{"compound": "CaLaAl3O7", "space_group": "Cmm2", "system": "(100) surface, ending in half a plane of O over AlO, from the bulk band edges", "method": "r2SCAN", "conduction band minimum below the vacuum level [eV]": 1.52}
{"compound": "Gd2V2O7", "space_group": "C2", "system": "(001) surface, ending in V over O, from the bulk band edges", "method": "r2SCAN+U", "conduction band minimum below the vacuum level [eV]": 3.52}